Simulation summary

compound	space group	case	experiment	theory	remark	result
Mg6CrNiO8	P4/mmm	neutral Mg vacancy (site 2 of 3), 32-atom cell	-	r2SCAN+rVV10	-	density of states N(E) averaged over approximately EF ± 0.4 eV 0.005 states/eV per atom; M_tot per cell 10 μB; largest on-site spin moment 2.609 μB
CdZn4O5	I4/mmm	-	-	HSE06 hybrid DFT	-	calculated Eg 1.42 eV
TaW2MoS8	Cm	Se_S center (site 1 of 8), site fraction 1/32	-	HSE06+D3(BJ)	-	density of states N(E) averaged over approximately EF ± 0.4 eV 0.175 states/eV per atom
TaPd7	C2/m	Au_Pd center (next to 8 Pd and 4 Ta), site fraction 1/28	-	HSE06 hybrid DFT	doubtful	energy of substitution 0.82 eV
trigonal lithium metaniobate	-	Re_Nb center, site fraction 1/8	undoped LiNbO3 (R3c): optical gap 3.78 eV	HSE06 hybrid DFT	-	calculated widest DOS gap near the Fermi level EF 1.974 eV; calculated energy gap between occupied and unoccupied states 1.171 eV; M_tot per cell 2 μB; largest on-site spin moment 1.606 μB
Na2InBiI6	R3	In_Na^{×} center (site 1 of 2), 40-site supercell	-	optB88-vdW	-	calculated widest DOS gap near the Fermi level EF 1.586 eV; calculated energy gap between occupied and unoccupied states 1.586 eV
CdS (cadmium monosulfide)	R3m	(11-20) face, 8.2 Å thick	CdS (P63mc): ionisation energy 7.21 eV	MS2	-	ionization potential 6.23 eV
Hf3Sn2Se5Te5	P1	-	-	r2SCAN meta-GGA	-	density of states N(E) averaged over approximately EF ± 0.4 eV 0.165 states/eV per atom
La2Cu2O5	Pbam	(010) face, 5.2 Å thick	-	HSE06 hybrid DFT	-	density of states N(E) averaged over approximately EF ± 0.2 eV 0.196 states/eV per atom
RuBiO4	P2_1/c	(001) face, 7.3 Å thick	-	HSE06 hybrid DFT	doubtful	E_vac − E_CBM 5.19 eV
In3N2P	P1	S_N center (site 2 of 4), site fraction 1/16	-	MACE-MPA-0 (machine-learned potential)	-	energy of substitution -0.76 eV
HfTiSi	-	(101) thin film, around 10 Å in thickness, indices relative to the ordered structure's axes	-	r2SCAN meta-GGA	-	work function Φ 3.18 eV